CsCl-type YCu, 1 GPa; PBEsol; volume 19.8 Å³/atom
MgZnO2 (space group P3m1), -3% uniaxial strain along [0001]; PBEsol; static relative permittivity 7.7
orthorhombic Mn4 Ni1 Zn5 (space group Cmmm), biaxially strained by +3% in the (001) plane; PBE; net magnetic moment μ 1.14 μB/atom
hexagonal Cu1 In3 (space group P63/mmc); PBEsol; formation energy 0.15 eV per atom